Computed values

Formula, Theory, Spacing [Å]
Pd(111) on LaInO3(001) (orthorhombic perovskite structure), r2SCAN+rVV10, 1.73
cobalt aluminide (110)/silicon carbide (110) (zinc blende structure) interface, r2SCAN+rVV10, 1.84
tantalum (110)/beryllium oxide (11−20) (wurtzite structure) interface, r2SCAN+rVV10, 2.08
ruthenium aluminide (110)/tantalum(V) nitride (011) (pseudobrookite structure) interface, r2SCAN+rVV10, 1.11
copper (001)/silica (0001) (quartz structure) interface, r2SCAN+rVV10, 2.91
titanium (0001)/sodium chloride (001) (rock salt structure) interface, r2SCAN+rVV10, 1.97
ruthenium (0001)/strontium oxide (001) (rock salt structure) interface, r2SCAN+rVV10, 2.52
Ni(111) on RhSi(001) (FeSi structure), r2SCAN+rVV10, 1.90